{"formula": "monoclinic SrAsH", "sg": "P21/m", "case": "(110) surface, slab thickness = 9.5 Å", "xc": "HISS", "calculated smallest direct gap [eV]": 1.901}
{"formula": "orthorhombic Al2Ag3Au8", "sg": "Cmmm", "xc": "HSE06 hybrid DFT", "density of states within about 0.4 eV of the Fermi level [states/eV per atom]": 0.260}
{"formula": "MgTe", "sg": "Imm2", "case": "neutral O interstitial, under +0.5% of biaxial strain in the (110) plane, 32-atom cell, Mg-rich", "xc": "DFT (PBEsol)", "remark": "doubtful", "formation energy [eV]": -0.84}
{"formula": "hexagonal nickel nitride (Ni3N)", "sg": "P6322", "case": "Mg incorporated on the Ni sublattice, 1 in every 18 substituted", "xc": "DFT-LDA", "density of states within about 0.4 eV of the Fermi level [states/eV per atom]": 0.613}